Task: estimate the HSE06 on r2SCAN geometries result for a Zn atom (neighbours O at 1.97, 1.98, 2.04 and 2.11 Å; H at 1.69 Å; nearest metal Zn at 2.93 Å; 1.69 Å from the defect) at interstitial H (charge 0; as H on metal; nearest metals Zn at 1.7 Å, In at 2.2 Å, Zn at 2.5 Å, Ga at 2.8 Å and In at 3.1 Å) in a-InGaZnO₄ (low density, 5.24 g/cc) (remark: a learned potential made the glass; the structure isn't a minimum in HSE06; the isotropic part lacks core polarization; this form is never the stable one in HSE06).
Answer: isotropic HFCC of ⁶⁷Zn -59.0 MHz, ⁶⁷Zn hyperfine principal value (smallest in magnitude) -38.5 MHz, ⁶⁷Zn hyperfine principal value (intermediate in magnitude) -62.1 MHz and principal ⁶⁷Zn hyperfine coupling constant of largest magnitude -76.4 MHz

Q: What does LAK on r2SCAN geometries give for a Zn atom (neighbours O at 1.96, 1.99, 2.00 and 2.01 Å; nearest metal Zn at 2.80 Å; 3.87 Å from the defect) at an O vacancy (charge +1; the missing O was bonded to 4 Zn; nearest metals Zn at 1.5 Å, Zn at 2.0 Å, Zn at 2.0 Å, Zn at 2.9 Å and Zn at 3.5 Å) in amorphous Ga-Zn oxide (Ga:Zn = 1:5) (remark: not checked against measurements; a learned potential made the glass; the isotropic part lacks core polarization; this form is never the stable one in HSE06)?
A: The isotropic HFCC of ⁶⁷Zn is 5.1 MHz, the ⁶⁷Zn hyperfine principal value (smallest in magnitude) is 4.7 MHz, the ⁶⁷Zn hyperfine principal value (intermediate in magnitude) is 5.2 MHz and the principal ⁶⁷Zn hyperfine coupling constant of largest magnitude is 5.5 MHz.

Q: What does LAK on r2SCAN geometries give for a Zn atom (neighbours O at 1.94, 1.94, 1.99 and 2.14 Å; nearest metal Ga at 2.80 Å; 3.04 Å from the defect) at an O vacancy holding one H (charge 0; as H on metal; the missing O was bonded to 1 Ga and 2 Zn; nearest metals Ga at 1.8 Å, Zn at 1.9 Å, Zn at 2.1 Å, Zn at 3.0 Å and Ga at 3.4 Å) in amorphous Ga-Zn-O with Ga:Zn = 1:2 (remark: not checked against measurements; a learned potential made the glass; the isotropic part lacks core polarization; this form is never the stable one in HSE06)?
A: The isotropic HFCC of ⁶⁷Zn is 8.6 MHz, the ⁶⁷Zn hyperfine principal value (smallest in magnitude) is 7.5 MHz, the ⁶⁷Zn hyperfine principal value (intermediate in magnitude) is 7.9 MHz and the principal ⁶⁷Zn hyperfine coupling constant of largest magnitude is 10.3 MHz.

Task: estimate the HSE06 on r2SCAN geometries result for a Zn atom (neighbours O at 1.97, 2.00 and 2.07 Å; nearest metal Zn at 2.86 Å; 1.85 Å from the defect) at an O vacancy (charge +1; the missing O was bonded to 4 Zn; nearest metals Zn at 1.8 Å, Zn at 1.8 Å, Zn at 1.9 Å, Zn at 2.1 Å and Ga at 3.4 Å) in amorphous phase of In-Ga-Zn-O with 5:1:6 cation stoichiometry (remark: not checked against measurements; a learned potential made the glass; it may ionize in a larger cell; the isotropic part lacks core polarization; this form is never the stable one in HSE06).
Answer: isotropic HFCC of ⁶⁷Zn 100 MHz, ⁶⁷Zn hyperfine principal value (smallest in magnitude) 93.0 MHz, ⁶⁷Zn hyperfine principal value (intermediate in magnitude) 97.0 MHz and principal ⁶⁷Zn hyperfine coupling constant of largest magnitude 110 MHz

Q: What does r2SCAN give for a Zn atom (neighbours O at 1.88, 1.90, 1.96 and 2.11 Å; nearest metal Zn at 2.89 Å; 4.42 Å from the defect) at interstitial H (charge 0; as H on metal; nearest metals Zn at 1.7 Å, Zn at 1.7 Å, Zn at 2.8 Å, Zn at 3.0 Å and Zn at 3.1 Å) in amorphous phase of In-Ga-Zn-O with 1:3:6 cation stoichiometry (remark: a learned potential made the glass; the structure isn't a minimum in HSE06; the isotropic part lacks core polarization; this form is never the stable one in HSE06)?
A: The isotropic HFCC of ⁶⁷Zn is -29.3 MHz, the ⁶⁷Zn hyperfine principal value (smallest in magnitude) is -19.0 MHz, the ⁶⁷Zn hyperfine principal value (intermediate in magnitude) is -28.9 MHz and the principal ⁶⁷Zn hyperfine coupling constant of largest magnitude is -40.0 MHz.

Q: What does r2SCAN give for a Zn atom (neighbours O at 2.03, 2.06, 2.08, 2.14 and 2.48 Å; nearest metal Zn at 2.93 Å; 2.38 Å from the defect) at interstitial H (charge 0; as H on metal; nearest metals Zn at 1.8 Å, Zn at 2.4 Å, Zn at 2.4 Å, Zn at 2.7 Å and Zn at 3.1 Å) in amorphous phase of In-Ga-Zn-O with 1:1:2 cation stoichiometry (remark: a learned potential made the glass; the isotropic part lacks core polarization; this form is never the stable one in HSE06)?
A: The isotropic HFCC of ⁶⁷Zn is -11.0 MHz, the ⁶⁷Zn hyperfine principal value (smallest in magnitude) is -9.4 MHz, the ⁶⁷Zn hyperfine principal value (intermediate in magnitude) is -11.5 MHz and the principal ⁶⁷Zn hyperfine coupling constant of largest magnitude is -12.0 MHz.

Task: estimate the LAK on r2SCAN geometries result for a Zn atom (neighbours O at 1.97, 1.99, 2.00 and 2.25 Å; H at 1.75 Å; nearest metal Zn at 2.89 Å; 1.75 Å from the defect) at interstitial H (charge 0; as H on metal; nearest metals Zn at 1.7 Å, Zn at 1.9 Å, In at 2.7 Å, Ga at 3.1 Å and In at 3.3 Å) in amorphous phase of In-Ga-Zn-O with 3:1:2 cation stoichiometry (remark: a learned potential made the glass; the structure isn't a minimum in HSE06; the isotropic part lacks core polarization; this form is never the stable one in HSE06).
Answer: isotropic HFCC of ⁶⁷Zn -16.7 MHz, ⁶⁷Zn hyperfine principal value (smallest in magnitude) -1.4 MHz, ⁶⁷Zn hyperfine principal value (intermediate in magnitude) -18.9 MHz and principal ⁶⁷Zn hyperfine coupling constant of largest magnitude -29.8 MHz

Task: estimate the HSE06 on r2SCAN geometries result for a Zn atom (neighbours O at 1.94, 1.95, 1.98 and 2.11 Å; H at 1.90 Å; nearest metal Zn at 2.69 Å; 1.9 Å from the defect) at interstitial H (charge 0; as H on metal; nearest metals Zn at 1.7 Å, Zn at 1.9 Å, Ga at 3.1 Å, Zn at 3.4 Å and Ga at 3.6 Å) in amorphous Ga-Zn-O with Ga:Zn = 1:1 (remark: a learned potential made the glass; the structure isn't a minimum in HSE06; the isotropic part lacks core polarization; this form is never the stable one in HSE06).
Answer: isotropic HFCC of ⁶⁷Zn -47.4 MHz, ⁶⁷Zn hyperfine principal value (smallest in magnitude) -39.6 MHz, ⁶⁷Zn hyperfine principal value (intermediate in magnitude) -45.1 MHz and principal ⁶⁷Zn hyperfine coupling constant of largest magnitude -57.5 MHz

Q: What does LAK on r2SCAN geometries give for a Zn atom (neighbours O at 1.91, 1.96 and 1.96 Å; nearest metal Ga at 2.61 Å; 4.74 Å from the defect) at an O vacancy holding one H (charge 0; as H on metal; the missing O was bonded to 1 In, 1 Ga and 2 Zn; nearest metals Zn at 1.7 Å, Zn at 1.9 Å, Ga at 2.2 Å, In at 2.4 Å and Ga at 3.5 Å) in amorphous In-Ga-Zn oxide (In:Ga:Zn = 1:4:1) (remark: not checked against measurements; a learned potential made the glass; the isotropic part lacks core polarization; this form is never the stable one in HSE06)?
A: The isotropic HFCC of ⁶⁷Zn is 169 MHz, the ⁶⁷Zn hyperfine principal value (smallest in magnitude) is 156 MHz, the ⁶⁷Zn hyperfine principal value (intermediate in magnitude) is 157 MHz and the principal ⁶⁷Zn hyperfine coupling constant of largest magnitude is 193 MHz.

Q: What does r2SCAN give for a Zn atom (neighbours O at 1.96, 1.99, 2.03, 2.11 and 2.20 Å; H at 2.16 Å; nearest metal In at 2.94 Å; 2.16 Å from the defect) at interstitial H (charge 0; as H on metal; nearest metals Zn at 2.2 Å, In at 2.5 Å, In at 2.6 Å, In at 2.9 Å and Zn at 3.0 Å) in amorphous In-Zn-O with In:Zn = 1:2 (remark: a learned potential made the glass; the structure isn't a minimum in HSE06; the isotropic part lacks core polarization; this form is never the stable one in HSE06)?
A: The isotropic HFCC of ⁶⁷Zn is -26.1 MHz, the ⁶⁷Zn hyperfine principal value (smallest in magnitude) is -21.8 MHz, the ⁶⁷Zn hyperfine principal value (intermediate in magnitude) is -26.9 MHz and the principal ⁶⁷Zn hyperfine coupling constant of largest magnitude is -29.6 MHz.

Q: What does HSE06 on r2SCAN geometries give for a Zn atom (neighbours O at 1.91, 1.92 and 2.01 Å; nearest metal Zn at 3.01 Å; 2.0 Å from the defect) at an O vacancy (charge +1; the missing O was bonded to 1 In and 3 Zn; nearest metals Zn at 1.8 Å, Zn at 2.0 Å, Zn at 2.4 Å, In at 2.6 Å and Zn at 3.1 Å) in amorphous In-Zn-O with In:Zn = 1:3 (remark: not checked against measurements; a learned potential made the glass; it may ionize in a larger cell; the isotropic part lacks core polarization; this form is never the stable one in HSE06)?
A: The isotropic HFCC of ⁶⁷Zn is 145 MHz, the ⁶⁷Zn hyperfine principal value (smallest in magnitude) is 136 MHz, the ⁶⁷Zn hyperfine principal value (intermediate in magnitude) is 139 MHz and the principal ⁶⁷Zn hyperfine coupling constant of largest magnitude is 160 MHz.

Q: What does HSE06 on r2SCAN geometries give for a Zn atom (neighbours O at 1.91, 1.93 and 1.95 Å; nearest metal Zn at 2.88 Å; 2.29 Å from the defect) at an O vacancy (charge +1; the missing O was bonded to 2 In and 1 Zn; nearest metals In at 2.0 Å, In at 2.1 Å, Zn at 2.3 Å, Zn at 2.9 Å and Ga at 3.6 Å) in amorphous phase of In-Ga-Zn-O with 2:1:2 cation stoichiometry (remark: not checked against measurements; a learned potential made the glass; it may ionize in a larger cell; the isotropic part lacks core polarization; this form is never the stable one in HSE06)?
A: The isotropic HFCC of ⁶⁷Zn is 39.0 MHz, the ⁶⁷Zn hyperfine principal value (smallest in magnitude) is 36.0 MHz, the ⁶⁷Zn hyperfine principal value (intermediate in magnitude) is 36.1 MHz and the principal ⁶⁷Zn hyperfine coupling constant of largest magnitude is 44.9 MHz.

Task: estimate the LAK on r2SCAN geometries result for a Zn atom (neighbours O at 1.93, 1.95 and 2.06 Å; H at 1.71 Å; nearest metal Zn at 2.82 Å; 1.71 Å from the defect) at an O vacancy holding two H (charge +1; as two H on metals; the missing O was bonded to 2 In and 1 Zn; nearest metals Zn at 1.8 Å, In at 2.1 Å, In at 2.2 Å, In at 3.2 Å and In at 3.4 Å) in amorphous In-Zn oxide (In:Zn = 1:1) (remark: a learned potential made the glass; the structure isn't a minimum in HSE06; the isotropic part lacks core polarization; this form is never the stable one in HSE06).
Answer: isotropic HFCC of ⁶⁷Zn -1.2 MHz, ⁶⁷Zn hyperfine principal value (smallest in magnitude) -4.6 MHz, ⁶⁷Zn hyperfine principal value (intermediate in magnitude) -13.9 MHz and principal ⁶⁷Zn hyperfine coupling constant of largest magnitude 14.9 MHz

Q: What does r2SCAN give for a Zn atom (neighbours O at 1.95, 1.95, 2.13 and 2.28 Å; nearest metal Zn at 2.93 Å; 2.0 Å from the defect) at an O vacancy (charge +1; the missing O was bonded to 1 In, 1 Ga and 1 Zn; nearest metals In at 1.9 Å, Zn at 2.0 Å, Ga at 2.7 Å, Zn at 3.4 Å and Ga at 3.5 Å) in amorphous phase of In-Ga-Zn-O with 1:2:1 cation stoichiometry (remark: not checked against measurements; a learned potential made the glass; it may ionize in a larger cell; the isotropic part lacks core polarization; this form is never the stable one in HSE06)?
A: The isotropic HFCC of ⁶⁷Zn is 147 MHz, the ⁶⁷Zn hyperfine principal value (smallest in magnitude) is 142 MHz, the ⁶⁷Zn hyperfine principal value (intermediate in magnitude) is 142 MHz and the principal ⁶⁷Zn hyperfine coupling constant of largest magnitude is 155 MHz.

Q: What does LAK on r2SCAN geometries give for a Zn atom (neighbours O at 1.89, 1.92 and 2.07 Å; H at 1.71 Å; nearest metal Zn at 2.69 Å; 1.71 Å from the defect) at interstitial H (charge 0; as H on metal; nearest metals Zn at 1.7 Å, Zn at 1.8 Å, Zn at 2.1 Å, Zn at 3.0 Å and Zn at 3.1 Å) in amorphous In-Zn-O with In:Zn = 1:5 (remark: a learned potential made the glass; the structure isn't a minimum in HSE06; the isotropic part lacks core polarization; this form is never the stable one in HSE06)?
A: The isotropic HFCC of ⁶⁷Zn is 2.6 MHz, the ⁶⁷Zn hyperfine principal value (smallest in magnitude) is -0.9 MHz, the ⁶⁷Zn hyperfine principal value (intermediate in magnitude) is -7.4 MHz and the principal ⁶⁷Zn hyperfine coupling constant of largest magnitude is 16.0 MHz.

Task: estimate the LAK on r2SCAN geometries result for a Zn atom (neighbours O at 1.99, 2.00, 2.01 and 2.04 Å; H at 1.70 Å; nearest metal Zn at 3.02 Å; 1.7 Å from the defect) at interstitial H (charge 0; as H on metal; nearest metals Zn at 1.7 Å, Zn at 1.7 Å, Zn at 3.3 Å, Ga at 3.4 Å and In at 3.5 Å) in amorphous phase of In-Ga-Zn-O with 1:1:4 cation stoichiometry (remark: a learned potential made the glass; the structure isn't a minimum in HSE06; the isotropic part lacks core polarization; this form is never the stable one in HSE06).
Answer: isotropic HFCC of ⁶⁷Zn -47.3 MHz, ⁶⁷Zn hyperfine principal value (smallest in magnitude) -32.2 MHz, ⁶⁷Zn hyperfine principal value (intermediate in magnitude) -42.8 MHz and principal ⁶⁷Zn hyperfine coupling constant of largest magnitude -67.0 MHz

Q: What does LAK on r2SCAN geometries give for a Zn atom (neighbours O at 1.92, 1.93 and 1.94 Å; nearest metal Zn at 2.89 Å; 2.0 Å from the defect) at an O vacancy (charge +1; the missing O was bonded to 2 In and 2 Zn; nearest metals Zn at 2.0 Å, Zn at 2.0 Å, In at 2.5 Å, In at 2.7 Å and Zn at 2.8 Å) in amorphous phase of In-Ga-Zn-O with 5:1:3 cation stoichiometry (remark: not checked against measurements; a learned potential made the glass; it may ionize in a larger cell; the isotropic part lacks core polarization; this form is never the stable one in HSE06)?
A: The isotropic HFCC of ⁶⁷Zn is 72.0 MHz, the ⁶⁷Zn hyperfine principal value (smallest in magnitude) is 63.0 MHz, the ⁶⁷Zn hyperfine principal value (intermediate in magnitude) is 67.0 MHz and the principal ⁶⁷Zn hyperfine coupling constant of largest magnitude is 85.0 MHz.

Task: estimate the HSE06 on r2SCAN geometries result for a Zn atom (neighbours O at 1.91, 1.94, 1.97 and 2.07 Å; nearest metal Zn at 2.81 Å; 4.31 Å from the defect) at an O vacancy (charge +1; the missing O was bonded to 2 Ga and 1 Zn; nearest metals Ga at 1.7 Å, Zn at 2.9 Å, Ga at 3.0 Å, Ga at 3.1 Å and Ga at 3.3 Å) in amorphous phase of In-Ga-Zn-O with 1:3:2 cation stoichiometry (remark: not checked against measurements; a learned potential made the glass; the isotropic part lacks core polarization; this form is never the stable one in HSE06).
Answer: isotropic HFCC of ⁶⁷Zn 10.7 MHz, ⁶⁷Zn hyperfine principal value (smallest in magnitude) 10.1 MHz, ⁶⁷Zn hyperfine principal value (intermediate in magnitude) 10.3 MHz and principal ⁶⁷Zn hyperfine coupling constant of largest magnitude 11.7 MHz

Q: What does LAK on r2SCAN geometries give for a Zn atom (neighbours O at 1.90, 1.94, 1.99 and 2.03 Å; nearest metal Ga at 3.04 Å; 2.77 Å from the defect) at interstitial H (charge 0; as H on metal; nearest metals Zn at 1.7 Å, Zn at 2.8 Å, Ga at 3.2 Å, Ga at 3.3 Å and Ga at 3.4 Å) in amorphous Ga-Zn-O with Ga:Zn = 2:1 (remark: a learned potential made the glass; the isotropic part lacks core polarization; this form is never the stable one in HSE06)?
A: The isotropic HFCC of ⁶⁷Zn is -11.9 MHz, the ⁶⁷Zn hyperfine principal value (smallest in magnitude) is -11.3 MHz, the ⁶⁷Zn hyperfine principal value (intermediate in magnitude) is -11.6 MHz and the principal ⁶⁷Zn hyperfine coupling constant of largest magnitude is -12.8 MHz.

Q: What does HSE06 on r2SCAN geometries give for a Zn atom (neighbours O at 1.99, 2.01, 2.03 and 2.18 Å; nearest metal Ga at 3.15 Å; 2.03 Å from the defect) at an O vacancy (charge +1; the missing O was bonded to 2 Ga and 1 Zn; nearest metals Ga at 1.8 Å, Zn at 2.0 Å, In at 2.5 Å, Ga at 3.0 Å and Zn at 3.2 Å) in amorphous phase of In-Ga-Zn-O with 2:3:1 cation stoichiometry (remark: not checked against measurements; a learned potential made the glass; it may ionize in a larger cell; the isotropic part lacks core polarization; this form is never the stable one in HSE06)?
A: The isotropic HFCC of ⁶⁷Zn is 74.1 MHz, the ⁶⁷Zn hyperfine principal value (smallest in magnitude) is 70.2 MHz, the ⁶⁷Zn hyperfine principal value (intermediate in magnitude) is 71.5 MHz and the principal ⁶⁷Zn hyperfine coupling constant of largest magnitude is 80.5 MHz.